DFT results

monoclinic lithium peroxide (C2/m, No. 12) was studied in r2SCAN, where its vibrational free energy (50 K) equals 77 meV/atom, its vibrational free energy (100 K) equals 76 meV/atom, its vibrational free energy (200 K) equals 71 meV/atom, its vibrational free energy (298 K) equals 59 meV/atom, its vibrational free energy (600 K) equals -11 meV/atom and its vibrational free energy (1000 K) equals -159 meV/atom.

Within r²SCAN+U and HSE06, orthorhombic holmium manganite (Pnma, No. 62) is found to have a highest polar longitudinal frequency of 705 cm-1.

low-temperature 4H-strontium manganite (for T = 300 K) was studied in r²SCAN+U, where its lattice thermal conductivity equals 3.3 W/(m K), its isotopically pure lattice thermal conductivity equals 3.3 W/(m K), its lattice thermal conductivity in 100 nm grains equals 2.9 W/(m K), its lattice thermal diffusivity equals 1.2 mm²/s, its isochoric heat capacity equals 2.75 MJ/(m³ K) and its heat capacity weighted anharmonic linewidth percent of frequency equals 2.6.

Within r2SCAN, rhombohedral InMg2SbO6 (R3, No. 146) (for T = 600 K) is found to have a lattice thermal conductivity (a) of 5.1 W/(m K), a lattice thermal conductivity (b) of 5.1 W/(m K) and a lattice thermal conductivity (c) of 5.5 W/(m K).

Within HSE06 with spin–orbit coupling, electron carriers in rhombohedral Sr6YScB6O18 (R-3, No. 148) is found to have a Seebeck coefficient at 600 K (doping 1e+18 per cm³) of -674 μV/K, a Seebeck coefficient at 600 K (doping 1e+19 per cm³) of -477 μV/K, a Seebeck coefficient at 600 K (doping 1e+20 per cm³) of -290 μV/K and a Seebeck coefficient at 600 K (doping 1e+21 per cm³) of -136 μV/K.

Within r2SCAN, pyrite-type CdS2 is found to have a mean phonon frequency (Cd) of 89 cm-1 and a mean phonon frequency (S) of 245 cm-1.

monoclinic CrNa2Cl4 (P21/c, No. 14) was studied in r²SCAN+U, where its mean phonon frequency (Na) equals 137 cm-1, its mean phonon frequency (Cr) equals 176 cm-1 and its mean phonon frequency (Cl) equals 158 cm-1.

P-type transport in rhombohedral ordered Sn0.5Ge0.5Te (R-3m, No. 166) was studied in HSE06 with spin–orbit coupling, where its Seebeck coefficient at 900 K (doping 1e+18 per cm³) equals 70 μV/K, its Seebeck coefficient at 900 K (doping 1e+19 per cm³) equals 185 μV/K, its Seebeck coefficient at 900 K (doping 1e+20 per cm³) equals 225 μV/K and its Seebeck coefficient at 900 K (doping 1e+21 per cm³) equals 97 μV/K.